{"compound": "trigonal ordered Cd0.5Hg0.5Te", "space_group": "P3m1, #156", "method": "DFT-PBEsol", "cell length a [Å]": 4.596, "length of lattice vector c [Å]": 7.533, "mass density [g/cm3]": 6.846, "avg. NN distance r_NN [Å]": 2.816, "min. Cd–1NN distance [Å]": 2.813, "d_max from Cd to its first coordination shell [Å]": 2.822}
{"compound": "cubic Li3Bi", "method": "DFT (LDA)", "volume per atom [Å³ per atom]": 17.7}
{"compound": "monoclinic WAs2O7", "space_group": "P2_1/c, #14", "system": "under biaxial strain of +1.6% in the (010) plane", "method": "DFT (LDA)", "cell length a [Å]": 7.259, "lattice parameter b [Å]": 7.236, "length of lattice vector c [Å]": 10.59, "mass density [g/cm3]": 5.364, "avg. NN distance r_NN [Å]": 1.741, "min. As–1NN distance [Å]": 1.703}
{"compound": "monoclinic Sn5SbAs6", "space_group": "Cm, #8", "method": "DFT-r2SCAN", "electronic density of states near the Fermi level (within about 0.4 eV) [states/eV per atom]": 0.355}